{"compound": "clean Si0.5Ge0.5(001)(2×1)", "system": "band of the symmetric B-H stretch of BH2 bonded to Si (one mode per cell) at the reacting site after the step BH3(g) → BH2* + H* (at the two atoms of one dimer (bare Si and bare Si)), computational cell 2.5 nm² in area", "method": "rev-vdW-DF2", "remark": "the product may have lower forms", "bond length averaged over the stretching bonds [Å]": 1.202}
{"compound": "amorphous mixed oxide of indium, gallium and zinc in the atomic proportions 3:2:1", "system": "O atom (bonded to 2 In and 1 Ga; 3.38 Å from the defect) at interstitial H (charge -1; as H on metal; nearest metals In at 1.8 Å, In at 2.2 Å, Ga at 3.0 Å, Zn at 3.6 Å and In at 3.7 Å)", "method": "LAK on r2SCAN geometries", "remark": "such values missed their lab check; a learned potential made the glass; usually not the lowest form at this charge; includes a lasting rearrangement of the glass", "C_Q(¹⁷O) [MHz]": 4.92}
{"compound": "cubic aluminum monophosphide", "system": "point defect Mg_i, charge state +2, free-carrier scattering neglected, defect concentration 1 × 10²⁰ cm⁻³", "method": "HSE06 (partly with r2SCAN force constants) + T-matrix and Boltzmann transport", "remark": "the same calculation in r2SCAN missed its lab check on dopants that give free carriers; the defect's scattering is probably a little low", "κ_lat at 300 K with defect-induced IFC changes alone (defect mass set to zero) [W m⁻¹ K⁻¹]": 67.6}
{"compound": "gas-phase ligand exchange PtH2(MeCp)(CH3) + SiH4 → PtH3(MeCp) + SiH3CH3", "method": "CCSD(T)//ωB97X-D3(BJ)", "remark": "not checked against measurements", "heat of reaction ΔH at 298 K [kJ mol⁻¹]": -59.7}
{"compound": "interstitial chlorine in amorphous indium zinc oxide (In:Zn = 1:1)", "system": "site mean", "method": "DD-PBE0 + transition-state theory with r2SCAN prefactors", "remark": "a learned potential made the glass; not checked against measurements; a lower hop is often missed; one hop doesn't show how mobile it is", "log10 of the lowest-barrier Cl jump rate, s⁻¹, charge state -1, T = 100 °C": -4.2, "log10 of the lowest-barrier Cl jump rate, s⁻¹, charge state -1, T = 250 °C": 0.6, "log10 of the lowest-barrier Cl jump rate, s⁻¹, charge state -1, T = 400 °C": 3.3}
{"compound": "galena (PbS)", "space_group": "Fm-3m", "system": "N on S's site, in the growth that favours it most, with chemical potentials relative to the elements of -1.03 eV for N and -1.34 eV for S", "method": "r2SCAN+rVV10 with HSE06 band edges + a hydrogenic model with r2SCAN's band mass", "remark": "not checked against measurements", "formation energy at the VBM for charge state 0 [eV]": 3.31}
{"compound": "hydroxylated (0001) slab of hexagonal La2O3 (OH coverage: 10.0 nm⁻²)", "system": "O atom (bonded to H and C; donating an H bond to O) of intact adsorbed acetic acid, 0.83 nm⁻² coverage", "method": "r2SCAN+rVV10", "remark": "one of several forms of this termination; the surface is metastable, as it has a lower form; at best metastable, as a reacted form is lower; a bond of the surface opens", "bonded O–H distance [Å]": 1.01, "bonded O–C distance [Å]": 1.37, "H···acceptor distance of the hydrogen bond donated to O [Å]": 1.57, "vertical position with respect to the top non-H surface atom prior to adsorption [Å]": 1.7}
{"compound": "c-diindium trioxide", "system": "point defect Be_In, charge +1, spin 1, on the In site with 6 O at a mean 2.19 Å, about C1 symmetry, nucleus: In with 6 O at 2.12 to 2.27 Å, 2.23 Å from the atom with the most spin", "method": "r2SCAN on HSE06 geometries", "remark": "a lower, rearranged state exists; the isotropic part lacks core polarization", "A_iso(¹¹⁵In) [MHz]": -37.5, "¹¹⁵In anisotropic HF coupling A_aniso (A∥ = A_iso + 2A_aniso) [MHz]": -1.34}
{"compound": "product complex of the gas-phase ligand exchange Ru(acac)2(CO)2 + BH3 → RuH(acac)(CO)2 + BH2OC(CH3)(CHC(CH3)(O))", "system": "singlet; acac: acetylacetonate", "method": "ωB97X-V", "length of the additional Ru-H bond between the two reactants [Å]": 1.93, "Mayer bond order (MBO) of the additional Ru–H bond linking the reactants": 0.18, "Σq_Hirshfeld (atoms of reactant 1) [e]": 0.16}
{"compound": "H interstitial near the interface of a-SiO2 and the (-201) face of β-phase Ga2O3", "system": "1.6 Å into the amorphous SiO2 from interface 2, bonded to 1 O at charge +1, bonded to 1 Ga at charge -1, Fermi level at the VBM of β-Ga2O3, against H2 molecules", "method": "HSE", "remark": "one site in one model; the H stays a proton, with its electrons on the stack's own atoms; not checked against measurements", "defect formation energy in charge state 0 [eV]": 2.07}
{"compound": "reaction Rh(EtCp)(chd)* → Rh(cyclo[C(CHCH3)CHCHCHCH])(chd)* + H* on Rh(211)", "system": "chd: 1,3-cyclohexadiene", "method": "harmonic transition-state theory on RPBE//rev-vdW-DF2", "remark": "an adsorbate's ring lies on the surface, and has nearly left its metal", "log10 of the rate constant of the forward reaction in s⁻¹ at 200 °C": 5.2, "log10 of the rate constant of the forward reaction in s⁻¹ at 300 °C": 6.6, "log10 of the rate constant of the forward reaction in s⁻¹ at 400 °C": 7.6, "log10 k_b (s⁻¹ per site, unit coverages) at 300 °C": -4.6}
{"compound": "amorphous InGaZnO4 (cooled at 3 K/ps)", "system": "In atom (bonded to 6 O; to 7 O without the defect; 3.25 Å from the defect) at an O vacancy (charge +2; the missing O was bonded to 2 In and 1 Ga; nearest metals Ga at 2.3 Å, In at 2.5 Å, Zn at 2.6 Å, In at 2.9 Å and Zn at 3.2 Å)", "method": "LAK on r2SCAN geometries", "remark": "such values missed their lab check, which had only other elements; a learned potential made the glass; includes a lasting rearrangement of the glass", "¹¹⁵In NQCC (C_Q) [MHz]": -78}
{"compound": "ordered AlSb0.75As0.25", "space_group": "No. 215", "system": "point defect Mg_i, ordered alloy, chemical potentials referenced to the elemental phases", "method": "HSE", "remark": "a lower state may be missing; the guest may have taken a host atom's site; not checked against measurements", "formation energy at the VBM for charge state 0 [eV]": 1.15}
{"compound": "bare monoclinic HfO2(-111)", "system": "N atom (in C2H6N; bonded to 2 C, and to Hf of the surface) of the adsorbed product of the step Ta(NMe2)5 → Ta(NMe2)4* + NMe2*, coverage 0.76 per nm²", "method": "PBEsol ΔSCF on r2SCAN+rVV10 geometries", "remark": "not checked against measurements; the product may have lower forms", "N 1s binding energy shift with respect to N bonded to 2 C and Ta in gaseous pentakis(dimethylamido)tantalum, average of 5 such atoms [eV]": -0.67}
{"compound": "an O vacancy near the interface of amorphous SiO2 on monolayer MoS2", "system": "4.1 Å into the amorphous SiO2 from interface 1, at a site bonded to 2 Si", "method": "HISS", "remark": "one site in one model; includes a wider rearrangement of the stack; the same calculation in HSE06 missed its lab check", "effective correlation energy U for defect charge q = +1 [eV]": -2.76}
{"compound": "m-zirconium(IV) oxide", "system": "Ge_Zr–Ge_Zr center, lowest-energy configuration for each charge state", "method": "DD-r2SCAN", "remark": "not checked against measurements", "lowest principal value of the force dipole tensor at defect charge q = 0 (positive when it dilates the crystal) [eV]": -20.7, "middle principal value of the elastic dipole tensor P_ij at q = 0 (positive = expands the crystal) [eV]": -12.3, "largest principal value of the elastic dipole tensor in charge state 0 (positive for lattice expansion) [eV]": 3.0}
{"compound": "amorphous In-Zn oxide (In:Zn = 1:2)", "system": "O atom (neighbours Zn at 1.91 Å (which has 4 O), Zn at 1.98 Å (5 O), In at 2.07 Å (6 O), Zn at 2.12 Å (5 O)), defect-free, quenched sample 2, 1 eV broadening, energy scale calibrated to ZnO's measured peak", "method": "r2SCAN with half a core hole", "remark": "such values missed their lab check; a learned potential made the glass", "O K-edge onset energy (σ = 0.25 Mb) [eV]": 531.94, "normalized first moment of the O K-edge XAS spectrum over 528–548 eV [eV]": 538.93, "E_peak (O K-edge XAS, peak 1 of 3) [eV]": 533.9, "energy position of oxygen K-edge XANES peak 2 of 3 [eV]": 537.5, "O K-edge XANES peak position (peak 3 of 3) [eV]": 539.1}
{"compound": "β-Si3N4(0001) with 6.0 NH2 and 6.0 NH per nm²", "system": "band of the antisymmetric deformation of CH3 bonded to O (4 modes per cell) at the reacting site after the step N-H* + Si(nPr)(OMe)3 → N-Si(nPr)(OMe)2* + MeOH, 1.5 nm² cell", "method": "rev-vdW-DF2", "remark": "not checked against measurements; the product may have lower forms", "integrated IR absorption intensity per cell, polarised along the surface normal [km/mol]": 4.5}
{"compound": "amorphous SiO2 slab bearing 4.1 OH per square nanometer of surface", "system": "band of the O-H stretch of hydrogen-bonded OH bonded to Ru and Si (one mode per cell) at the reacting site before the step O-H* + O-Ru(EtCp)* → (O)2Ru* + EtCpH (earlier: Ru(EtCp)(dmpd) binds at O-H and loses dmpd as Hdmpd; dmpd = 2,4-dimethylpentadienyl), computational cell 1.5 nm² in area", "method": "r2SCAN+rVV10", "remark": "such values missed their lab check in r2SCAN+rVV10; one small patch, and a learned potential made the glass; rough for a hydrogen-bonded group", "anharmonic vibrational frequency in the Morse approximation [cm-1]": 3151}
{"compound": "As DB with one Al, one Ga and one In back bond near the Al2O3/As-terminated In0.5Ga0.5As(001) interface", "system": "1.1 Å into the In0.5Ga0.5As from interface 1, the upper As-terminated (001) face of In0.5Ga0.5As against Al2O3, total charge 0, reaction: As-H + H′2 → As-H′ + HH′", "method": "RPBE", "remark": "one path at one site in one model; an end point may not be fully relaxed; more than one step, with one saddle converged; not checked against measurements", "activation barrier in the forward direction [eV]": 0.57}
{"compound": "an extra Ni atom in fluorosilicate glass (SiOF) with 7% F", "system": "charge +1, mean over cells' lowest sites", "method": "r²SCAN", "remark": "this method missed its lab check; the glass is a bond-switching model", "d_NN of Ni [Å]": 1.99}
{"compound": "wurtzite aluminium nitride", "space_group": "No. 186", "system": "point defect Pd_Al, total magnetization (μB): 3 for q = 0, 2 for q = -1", "method": "HSE", "trap level E_t − E_v (0/-) [eV]": 2.50, "trap depth E_c − E_t (0/-) [eV]": 3.10}
{"compound": "the fourth transition state in the aqueous cleavage of the Si-O bond of Si(OH)2F-OSiH3 (a cluster model of SiO2) by water", "system": "2 further explicit waters, in pure water, associative path; at this point: Si-O breaks", "method": "B3LYP-D4/C-PCM", "d(Si–O) for the bond to the leaving group [Å]": 2.182, "magnitude of the imaginary wavenumber [cm-1]": 112}
{"compound": "AlI4* on Al/Cu-terminated η2-CuAl(001), Miller indices in the b < c < a setting", "method": "rev-vdW-DF2", "remark": "some starts fell apart, so it may be short-lived", "net atoms-in-molecules (AIM) charge of the adsorbate [e]": -1.33, "ΔΦ (after minus before adsorption) at one adsorbate per 1.23 nm² [eV]": 0.54, "largest harmonic frequency of the adsorbed species [cm-1]": 275}